Compound, Symmetry, Method, Magnetic moment [μ_B/atom]
Mn2Te4Zn, #227, DFT-PBEsol, 1.1